Task: estimate the HSE result for orthorhombic Hg$_4$InGa$_7$O$_{16}$ (space group #26).
Answer: calculated band gap with spin-orbit coupling 2.84 eV

Task: estimate the HSE result for BiGaGe7O18 (space group P42nm).
Answer: calculated band gap with spin-orbit coupling 2.05 eV

Q: What does HSE give for Ba7SrPb4Ti4O24 (space group P-43m)?
A: The calculated band gap with spin-orbit coupling is 3.03 eV.

Task: estimate the r2SCAN+U result for Na2Fe2GeO6 (space group P43).
Answer: calculated band gap with spin-orbit coupling 3.38 eV